DFT results

According to DFT (r2SCAN), ordered Sn0.375Ge0.3125Si0.3125 (space group P3m1) has a formation energy of 0.12 eV per atom.
According to hybrid DFT (HSE06), PbCdSnTe3 (lead cadmium tin telluride) (space group Imm2) (remark: doubtful: it includes the strain energy of another functional's geometry) has a formation energy of -0.36 eV per atom.